MEAM (force field) gives tetragonal Fe3Mn2Ni2 (space group I4mm) (-1% equibiaxial strain in (110)) an E(ε) − E(0) of 1.034 meV/atom and a mean in-plane stress σ∥ (positive = tensile) of -1.460 GPa.

GGA-PBEsol gives trigonal Au7Cu2 (space group P-31m) (remark: without LO-TO splitting) a highest optical phonon frequency at Γ of 177 cm^-1.

N12 predicts that monoclinic Au3NiW (space group C2/c) (remark: doubtful: it includes the strain energy of another functional's geometry) has an E_form of 0.32 eV per atom.

HSE06 hybrid DFT predicts that monoclinic F3NiO (space group C2/m) ([010] axis strained uniaxially by -2.4%) (remark: doubtful: the run may have ended in a false, metastable or unconverged electronic or spin state) has a net magnetization of 0.40 μB/atom.

revTPSS predicts that tetragonal AgMn2SnTe4 (space group I-42m) (remark: doubtful: it includes the strain energy of another functional's geometry) has an E_form of -0.05 eV per atom.

HSE06 hybrid DFT gives Ta3Ru4Ti (space group I4/mmm) a theoretical electronic band gap of 0.00 eV.

GGA-PBEsol predicts that tetragonal Cs2F6RbSb (space group I4/m) has an average electron effective mass of 0.95 m_0.

PBEsol+D3(BJ) predicts that trigonal ordered Mg0.5Zn0.5S0.875Se0.125 (space group P3m1) (remark: doubtful: it includes the strain energy of another functional's geometry) has an E_form of -1.11 eV per atom.

r2SCAN meta-GGA gives orthorhombic Ge2MnSSe2 (space group Imm2) a crystallographic density Dx of 5.172 g cm⁻³, a mean NN distance of 2.645 Å, a cell parameter a of 3.888 Å, a b-axis length of 5.483 Å, a c of 11.75 Å and an average nearest-neighbor distance at the 6-coordinate Mn site of 2.718 Å.

PBE0-1/3 gives orthorhombic BiCa2S5Sc (space group Cmc21) (at 6 GPa) a theoretical minimum vertical band gap of 4.047 eV.

SevenNet-0 (machine-learned potential) gives Ba3Sc2HfO9 (space group P-3m1) a K0 of 122 GPa.

GW (G0W0 from PBEsol) gives cubic Pd2Si (dipalladium silicide) (space group Fm-3m) a DOS near EF (about ±0.2 eV) of 0.575 states/eV per atom and a Fermi-surface average of vF of 5.433 10⁵ m/s.

B1WC gives Sr2VInAl2S8 (space group P-42m) a largest single-site spin moment (m_max) of 1.886 μ_B.

r2SCAN meta-GGA predicts that Hf3CdHg2Ga6 (space group C2/m) has a minimum distance from Hg to its nearest neighbors of 2.918 Å and a d_max from Hg to its first coordination shell of 3.018 Å.

PBEsol+SOC predicts that trigonal Fe2Se6Sr (space group P-31m) (at 0.5 GPa) (remark: doubtful: the cell's symmetry or starting geometry may have kept it from a lower structure) has a DOS near EF (about ±0.2 eV) of 0.768 states/eV per atom, a largest single-site spin moment (m_max) of 0.801 μ_B and a largest orbital moment magnitude on any atom of 0.057 μ_B.

PET-OMat-S (machine-learned potential) predicts that orthorhombic GeNi3PdRu2Si2 (space group Ama2) has an E_form of -0.43 eV per atom.